Calculated properties

With rVV10, we obtain for ordered Sn$_{0.6}$Ge$_{0.4}$S$_2$ (space group P$\bar{3}$m1, no. 164) a wavenumber of the lowest-lying optical phonon at the Brillouin zone centre (negative if imaginary) of 16.52 cm⁻¹.